We ran r²SCAN+rVV10 on rhombohedral CdIn4Sb4S (space group No. 160) and found that its bulk modulus B is 47 GPa.